Computed values

[r2SCAN+rVV10] Sb₃Te (R3̄m): L* value = 97, a* = 0.00, b* value = 0.00, chroma C* = 0.00
[DFT (r2SCAN)] IrNiTa (Cmcm): L* value = 77, a* = 2, b* value = -1, chroma C* = 2
[DFT (r2SCAN)] Y5CuSe4 (C2/m): L* value = 67, a* = 5, b* value = 25, chroma C* = 25
[DFT (r2SCAN)] Y2Pd3PtGe4 (P-4m2): L* value = 76, a* = 10, b* value = 10, chroma C* = 14
[DFT (r2SCAN)] BiLa₃Sn₄ (I4/mcm): L* value = 78, a* = 0.00, b* value = -1, chroma C* = 1
[r2SCAN+rVV10] Sb₂Se (Cmm2): L* value = 84, a* = -2, b* value = -4, chroma C* = 5
[DFT (r2SCAN)] Al₃Au₄Y₂ (Cmce): L* value = 82, a* = 1, b* value = 11, chroma C* = 11
[DFT (r2SCAN)] Rh5Te8 (P-3m1): L* value = 76, a* = 4, b* value = -2, chroma C* = 5
[DFT (r2SCAN)] Al₅PdZr (P4/mmm): L* value = 76, a* = 0.00, b* value = 2, chroma C* = 2
[DFT (r2SCAN)] AlCu₄S₄ (I4̄2m): L* value = 48, a* = -3, b* value = -10, chroma C* = 10
[DFT (r2SCAN)] Ga₂HfPd₂ (Pmmn): L* value = 78, a* = -2, b* value = 8, chroma C* = 8
[DFT (r2SCAN)] Fe₄NbZn (F4̄3m): L* value = 81, a* = -1, b* value = 5, chroma C* = 5
[DFT (r2SCAN)] CuHf₄Ru₃ (Pmmm): L* value = 77, a* = 1, b* value = 8, chroma C* = 8
[DFT (r2SCAN)] RhZn₃ (P6₃/mmc): L* value = 80, a* = -3, b* value = 9, chroma C* = 10
[DFT (r2SCAN)] Pd7Te3 (C2/m): L* value = 80, a* = 0.00, b* value = 6, chroma C* = 6
[DFT (r2SCAN)] In₂LaSc (Fm3̄m): L* value = 80, a* = 4, b* value = -4, chroma C* = 5
[DFT (r2SCAN)] CaIn₄Rh (Cmcm): L* value = 84, a* = 1, b* value = 5, chroma C* = 5
[DFT (r2SCAN)] CuGa₆Rh (Cmmm): L* value = 82, a* = 5, b* value = 0.00, chroma C* = 5
[DFT (r2SCAN)] P₄Pd₄Ti₅ (I4/m): L* value = 77, a* = 1, b* value = 5, chroma C* = 5
[DFT (r2SCAN)] ordered YSn₀.₅Si₀.₅ (Amm2): L* value = 71, a* = -3, b* value = -3, chroma C* = 4
[DFT (r2SCAN)] Mg₅Pt (P6̄2m): L* value = 88, a* = -3, b* value = 0.00, chroma C* = 3
[DFT (r2SCAN)] Al₂Ir₂Mn₂TaV (P4̄m2): L* value = 81, a* = 2, b* value = -1, chroma C* = 2
[DFT (r2SCAN)] BaNi6Al12 (R-3m): L* value = 81, a* = 1, b* value = 3, chroma C* = 3
[r2SCAN+rVV10] As₂SbY₃ (P3̄m1): L* value = 69, a* = -1, b* value = 3, chroma C* = 3